DFT results

## Pt₂Cu₄Al in No. 160
r²SCAN results
cell volume per atom: 13.2 Å³ per atom

## ordered In₀.₂₅Al₀.₇₅P₀.₅Sb₀.₂₅As₀.₂₅ in No. 8, under biaxial strain of -2% in the (100) plane
optPBE-vdW results
directionally averaged hole effective mass (harmonic mean): 0.247 m₀